| Crystal | Symmetry | Theory | Formation energy from the elements [eV atom⁻¹] | measured |
|---|---|---|---|---|
| NiMnF6 | R-3 | r²SCAN+U | -2.5 | - |
| LiBeAs | P4/nmm | rev-vdW-DF2 | -0.5 | - |
| Al2C4As2N2H16S7 | C2/c | r²SCAN+rVV10 | -0.4 | - |
| BaAlGe | P-6m2 | r2SCAN meta-GGA | -0.6 | - |
| ordered Ba0.75Sr0.25O | Pm-3m | HSE06 hybrid DFT | -2.6 | - |
| LiGaTeS | I2_12_12_1 | r²SCAN+rVV10 | -0.9 | - |
| magnesium oxide | F-43m | r2SCAN meta-GGA | -2.8 | MgO (Fm-3m): formation enthalpy = -3.118 eV/atom (298 K, microcrystal) |
| Zn3SeS2 | Cc | r2SCAN meta-GGA | -0.9 | - |
| SnSiTe3 | P2_1/c | r2SCAN meta-GGA | -0.1 | - |
| Sc2CoAgSn2 | P3m1 | r²SCAN+rVV10 | -0.5 | - |
| Sr3MoN4 | Pbca | HSE06 hybrid DFT | -0.9 | - |
| RbAg2AsO4 | I-42m | r2SCAN meta-GGA | -1.1 | - |